DFT results

[B3LYP-D4/C-PCM with 12 explicit outer waters] Co(C4H3O6)(H2O)3⁻ (aq), octahedral, quartet, ligand bound by 1 alcohol O, 1 alcohol OH and 1 carboxyl O, protonated at coordinated alcohol O; ligand, in any protonation state: L-tartrate: mean bond length from Co to the ligand's alcohol O = 2.017 Å, mean bond length from Co to the ligand's carboxyl O = 2.113 Å, mean bond length from Co to the ligand's alcohol OH = 2.328 Å, mean bond length from Co to water = 2.123 Å, number of hydrogen bonds donated to the outer waters = 4, number of hydrogen bonds accepted from the outer waters = 8